First-principles data

Crystal	Space group	Functional	Elastic Debye temperature [K]
In<sub>2</sub>GaP<sub>2</sub>As	P3m1, #156	LDA	310.9